DFT results

- NbInC2 (P63mc): GGA-PBEsol hole effective mass m_h* harmonically averaged over directions 0.656 m_e